Calculated properties

Within r²SCAN, IrO6Sr2Te (C2/m, No. 12) is found to have a mean atomic volume of 13.2 Å^3/atom.
Within r²SCAN, lutetium orthophosphate (P6_222, No. 180) is found to have a volumetric mass density of 5.45 g/cm³, an E_hull (compound itself excluded from the hull) of 67 meV/atom and a cohesive energy per atom of 6.34 eV atom⁻¹. In the lab, LuPO4 (I41/amd) shows a density of 6.5 g/cm³ (single crystal, Ce-activated).
Pt3Te (I4/mmm) was studied in r2SCAN+D4, where its formation energy equals -0.11 eV atom⁻¹.
Within phonons at Γ and the response to a field (r2SCAN), Sb4Th3 (I-43d, No. 220) (temperature: 600, bands: hse06, carriers: holes, doping: 19) is found to have a static dielectric constant used in AMSET of 36.5 and an effective POP energy of 19 meV.
Within DD-RSH-CAM, AlBO3 (P6322) is found to have a calculated band-gap energy of 7.73 eV.
Hg2MgSe3 (Cmc2_1, No. 36) was studied in r2SCAN+rVV10, where its calculated lowest direct bandgap equals 0.64 eV.
Within r²SCAN, scandium aluminate (Pnma, No. 62) is found to have a mean atomic volume of 11.2 Å^3/atom.
Within r2SCAN+rVV10, CsGaSnS4 (P2/c) is found to have a bulk modulus K of 28 GPa.
Within revTPSS, BaK4Na (P4mm, No. 99) is found to have a calculated band-gap energy of 0.00 eV.
Al3MnNi4 (Im-3m, No. 229) was studied in r²SCAN, where its calculated band-gap energy equals 0.00 eV.
AlF5OW (I4/m, No. 87) was studied in r2SCAN+U, where its volumetric mass density equals 5.04 g/cm³.
BiPSn4Te4 (C2/m, No. 12) (temperature: 300) was studied in PET-OMat, anharmonic (SCPH), static frequency at 300 K, on a structure that the potential relaxed and DFT didn't, where its static frequency of the lowest-lying zone-centre optic mode at 300 K by SCPH with a machine-learning interatomic potential equals 32 cm⁻¹.
CaCu2O4 (I4_1/a, No. 88) was studied in Meep, on r2SCAN+U with the gap of HSE06, where its wire-grid polarizer extinction ratio at 365 nm equals 19.9 dB and its wire-grid polarizer transmittance at 365 nm equals 71 %.
Within HSE06, NaCaTmS3 (Imm2) (remark: 4f levels left out) is found to have a calculated lowest direct bandgap of 3.38 eV and a calculated band-gap energy (incl. SOC) of 2.98 eV.
Within r2SCAN+U, Ba3Y2Cu2PtO10 (C2/m) is found to have a max. atomic moment of 0.64 Bohr magnetons, a magnetization of 0.00 T and an energy by which FM order is favored over the best competing order of -3 meV per magnetic atom.
Nb3O6Y (P6_322, No. 182) was studied in r²SCAN, where its bulk modulus K equals 169 GPa.
Within AMSET without the carriers' screening of phonons (r2SCAN's bands fitted to HSE06's, with spin-orbit coupling), CaMo2O4 (P-1, No. 2) (temperature: 900, bands: hse06, carriers: electrons, doping: 19) is found to have an AMSET-predicted Seebeck coefficient α at 900 K for 10¹⁹ cm⁻³ electron doping of -565 μV/K, a peak n-type thermoelectric power factor S²σ at 900 K from AMSET of 11.8 μW/(cm K²), an AMSET-calculated best-axis power factor (PF) at 900 K, maximized over electron concentration of 29.1 μW/(cm K²), an n-type power factor anisotropy at 900 K (AMSET, best-axis peak over worst-axis value at the same doping) of 9.6 and a maximum figure of merit zT under electron doping at 900 K using an assumed lattice thermal conductivity of 0.79.
In3GaTeSe3 (R3m) was studied in r²SCAN, where its bulk modulus K equals 19 GPa.
The (110) surface of TiVTc4 (P4/mmm) was studied in PBEsol, where its work function φ equals 4.64 eV.
TaMoNiB2 (Imm2) (spin-orbit: if heavy) was studied in Eliashberg theory (on r2SCAN's linear response, with PBEsol's spin-orbit correction), where its Tc from the isotropic Eliashberg equations using r2SCAN with any SOC correction applied equals 0.0 K, its superconducting transition temperature from anisotropic Eliashberg theory in r2SCAN, including any correction for spin-orbit coupling equals 0.0 K, its electron-phonon mass enhancement parameter λ equals 0.31, its logarithmically averaged phonon energy ħω_log equals 31.7 meV, its r2SCAN electronic specific heat coefficient γ, including any spin-orbit correction equals 6.07 mJ/(mol K²) and its product λ⟨ω²⟩ of EPC constant and mean square phonon frequency in r2SCAN, with any SOC correction equals 521 meV².
Within r²SCAN, GaLiOsW (F-43m, No. 216) is found to have a volumetric mass density of 13.59 g/cm³, an E_hull (compound itself excluded from the hull) of 16 meV/atom, a cohesive energy per atom of 5.31 eV atom⁻¹ and an electronic density of states at the Fermi level N(EF) of 0.03 per eV per atom.
Within r2SCAN+U, FeMgO10Ti4 (Amm2, No. 38) is found to have a volumetric mass density of 3.89 g/cm³ and an E_hull (compound itself excluded from the hull) of 1 meV/atom. In the lab, Mg0.5Fe0.5Ti2O5 (alloy, pseudobrookite, Cmcm) shows a density of 3.904 g/cm³ (X-ray).
Within the Boltzmann equation for a metal (on r2SCAN's electron-phonon coupling, with PBEsol's spin-orbit correction), C4Cr3Re2 (R3m, No. 160) (spin-orbit: if heavy) is found to have an intrinsic (phonon-limited) resistivity ρ at 300 K of 22.43 μΩ·cm, an electrical resistivity due to phonon scattering at 300 K in the direction of highest conductivity (r²SCAN plus any spin-orbit coupling correction) of 21.33 μΩ·cm, a ρ_max/ρ_min over directions (r2SCAN, SOC-corrected where applicable) of 1.17, an electron mean free path λ at 300 K (r2SCAN, with any SOC correction) of 6.3 nm, a τ_Drude (300 K, r2SCAN, SOC-corrected where applicable) of 15.1 fs and a 300 K resistivity of 8-nm-wide square nanowires from r2SCAN, corrected for spin-orbit interaction where applicable of 31.7 μΩ·cm.
A (110)-oriented surface of AlAs4GaGeMg (I-4, No. 82) was studied in r²SCAN, where its surface energy γ equals 0.73 J/m2.
Within r²SCAN, Ho5CuBi3 (P63/mcm) (wavelength: 633, thickness: 10) is found to have a mean absorption cross section per unit volume of a small sphere in water at wavelengths from 400 to 700 nm of 12.8 μm² per μm³, a mean absorption cross section per unit volume of a small sphere in water at wavelengths from 700 to 1350 nm of 8.2 μm² per μm³ and an average interband ε2 from 800 to 2500 nm of 23.4.
CdO4Pt3 (Pm-3n, No. 223) was studied in r²SCAN, where its net spin moment equals 0.00 μB/atom.
Within HSE06, magnesia is found to have a calculated lowest direct bandgap of 6.54 eV. In the lab, it shows a band gap of 7.8 eV (direct).
Within r2SCANh, Rb4Hf4Ge3O16 (Pba2) is found to have a formation energy of -2.74 eV atom⁻¹.
N3Sc4 (I4/mmm, No. 139) was studied in r²SCAN, where its net spin moment equals 0.00 μB/atom.
germanium diselenide (I4_1/acd, No. 142) was studied in HSE06+D3, where its mean atomic volume equals 32.7 Å^3/atom.
CaIn2Rh (Cmcm, No. 63) was studied in r²SCAN, where its volumetric mass density equals 6.97 g/cm³, its E_hull (compound itself excluded from the hull) equals -33 meV/atom, its cohesive energy per atom equals 3.71 eV atom⁻¹ and its electronic density of states at the Fermi level N(EF) equals 0.46 per eV per atom.
Within r²SCAN, N5Nb4 (I4/m, No. 87) is found to have a volumetric mass density of 7.24 g/cm³, an E_hull (compound itself excluded from the hull) of 26 meV/atom, a cohesive energy per atom of 6.75 eV atom⁻¹ and an electronic density of states at the Fermi level N(EF) of 0.20 per eV per atom.